Calculated properties

At the PBE level, a freestanding sheet of chromium(III) oxychloride (Pmmn) (layer count 1) shows an electron band mass of 1.03 m₀.
At the LDA level, MgCdHgTe$_{3}$ (Imm2) shows an electron band mass of 0.06 m₀.
According to PBE, MgZnF$_{4}$ (P-42$_{1}$m) has an electron band mass of 0.51 m₀.
According to r²SCAN, LaYAl$_{2}$O$_{6}$ (R32) has an electron band mass of 1.78 m₀.